[r²SCAN] CuBS2 (space group P2_1) (remark: signs depend on the cell's orientation): piezoelectric constant e34 = -0.54 C/m², piezoelectric constant e36 = 0.11 C/m²
[r2SCAN+rVV10 and r2SCAN] In2Se5 (space group Cc) (remark: signs depend on the cell's orientation): piezoelectric constant e11 = 0.37 C/m², piezoelectric constant e12 = -0.26 C/m², piezoelectric constant e13 = -0.15 C/m², piezoelectric constant e15 = -0.07 C/m², piezoelectric constant e24 = -0.02 C/m², piezoelectric constant e26 = -0.16 C/m²
[r²SCAN] monoclinic Cu2SiS3 (space group Cc) (remark: signs depend on the cell's orientation): piezoelectric constant e11 = -0.14 C/m², piezoelectric constant e12 = -0.04 C/m², piezoelectric constant e13 = 0.03 C/m², piezoelectric constant e15 = 0.04 C/m², piezoelectric constant e24 = -0.03 C/m², piezoelectric constant e26 = -0.03 C/m²
[r²SCAN] SnPtSe (space group Pca2_1) (remark: signs depend on the cell's orientation): piezoelectric constant e15 = -0.19 C/m², piezoelectric constant e24 = -0.04 C/m², piezoelectric constant e31 = -0.24 C/m², piezoelectric constant e32 = 0.13 C/m², piezoelectric constant e33 = 0.11 C/m²
[r²SCAN] wurtzite ZnSe (space group P6_3mc) (remark: signs depend on the cell's orientation): piezoelectric constant e15 = -0.04 C/m², piezoelectric constant e31 = -0.06 C/m², piezoelectric constant e33 = 0.01 C/m²
[r²SCAN] SrMg3SnN4 (space group Cm) (remark: signs depend on the cell's orientation): piezoelectric constant e11 = 1.15 C/m², piezoelectric constant e12 = 0.22 C/m², piezoelectric constant e13 = -0.16 C/m², piezoelectric constant e15 = -0.51 C/m², piezoelectric constant e24 = 0.05 C/m², piezoelectric constant e26 = 0.73 C/m²
[r2SCAN+rVV10 and r2SCAN] InLa5Te8 (space group I-4) (remark: signs depend on the cell's orientation): piezoelectric constant e14 = -0.27 C/m², piezoelectric constant e15 = -0.13 C/m², piezoelectric constant e31 = -0.01 C/m², piezoelectric constant e36 = -0.24 C/m²
[r²SCAN] HfOS (space group P213) (remark: signs depend on the cell's orientation): piezoelectric constant e14 = -0.62 C/m²